Simulation summary

crystal; space group; system; theory; calculated bandgap energy [eV]
Ta5WTi4; P4/mmm; at 3 gigapascals; HISS; 0.00